| Formula | Case | Functional | Remark | Thermochemical threshold energy at 0 K [eV] |
|---|---|---|---|---|
| gas-phase dissociative electron attachment e⁻ + Ir(C5Me5)(CO)2 → Ir(C5Me5)(CO)⁻ + CO | - | ωB97M-V//ωB97X-D3(BJ) | not checked against measurements | 1.48 |
| gas-phase dissociative electron attachment e⁻ + NHEt → C2H5⁻ + NH | parent molecule: ethylaminyl radical | PBE0-D3(BJ)//ωB97X-D3(BJ) | not checked against measurements | 3.73 |
| the gas-phase dissociative ionization e⁻ + NbF3 → NbF2⁺ + F + 2 e⁻ | - | r²SCAN-D4//ωB97X-D3(BJ) | not checked against measurements; a ground state's spin is unsure | 14.03 |
| gas-phase electron-impact dissociative ionization e + Ge(SiCl<sub>3</sub>)Cl<sub>3</sub> → Ge(SiCl<sub>3</sub>)Cl<sub>2</sub>⁺ + Cl + 2e | - | r²SCAN-D4//ωB97X-D3(BJ) | not checked against measurements | 11.56 |
| electron-induced heterolytic cleavage HfF<sub>2</sub> → HfF⁺ + F⁻ in the gas phase | - | CCSD(T)//ωB97X-D3(BJ) | not checked against measurements; the spin-orbit correction may lower a closed shell slightly too much | 10.68 |
| gas-phase dissociative ionization e⁻ + TaEt → Ta⁺ + C2H5 + 2 e⁻ | - | CCSD(T)//ωB97X-D3(BJ) | not checked against measurements; an atom's spin-orbit lowering may be too small | 9.92 |
| the gas-phase ion-pair formation e⁻ + WO(OMe) → W(OMe)⁺ + O⁻ + e⁻ | - | CCSD(T)//ωB97X-D3(BJ) | not checked against measurements | 13.40 |
| the gas-phase dissociative ionization e⁻ + RhCp(CNMe) → RhCp⁺ + CNMe + 2 e⁻ | CNMe: methyl isocyanide | ωB97M-V//ωB97X-D3(BJ) | not checked against measurements; a ground state's spin is unsure | 8.24 |
| gas-phase ion-pair formation e⁻ + SiH2(NMe2) → SiH2⁻ + NMe2⁺ + e⁻ | - | B2GP-PLYP-D3(BJ)//ωB97X-D3(BJ) | not checked against measurements; a ground state's spin is unsure; the ion is taken intact, though it has a lower isomer | 10.84 |
| gas-phase ion-pair formation e⁻ + Mo(cod)(CO)2 → Mo(CO)2⁻ + cod⁺ + e⁻ | cod: 1,5-cyclooctadiene | r²SCAN-D4//ωB97X-D3(BJ) | not checked against measurements | 9.82 |
| gas-phase dissociative electron attachment e⁻ + In(EtCp)Me → InMe + EtCp⁻ | - | PBE0-D3(BJ)//ωB97X-D3(BJ) | not checked against measurements | -0.48 |
| the gas-phase dissociative electron attachment e⁻ + GaHMe2 → GaHMe⁻ + CH3 | - | r²SCAN-D4//ωB97X-D3(BJ) | not checked against measurements | 2.04 |
| dissociation of an isolated GeH<sub>2</sub>F<sub>2</sub> molecule into GeH<sub>2</sub>F and F⁻ upon capture of a free electron | - | ωB97M-V//ωB97X-D3(BJ) | not checked against measurements | 2.15 |
| gas-phase dissociative electron attachment e⁻ + AlMe2(SiMe3) → AlMe(SiMe3) + CH3⁻ | - | r²SCAN-D4//ωB97X-D3(BJ) | not checked against measurements | 3.27 |
| dissociation of an isolated SiHF<sub>2</sub>I molecule into SiHF<sub>2</sub> and I⁻ upon capture of a free electron | - | r²SCAN-D4//ωB97X-D3(BJ) | not checked against measurements | 0.27 |
| gas-phase electron-impact dissociative ionization e + SnH<sub>3</sub>(CF<sub>3</sub>) → SnH<sub>2</sub>(CF<sub>3</sub>)⁺ + H + 2e | - | CCSD(T)//ωB97X-D3(BJ) | not checked against measurements | 11.29 |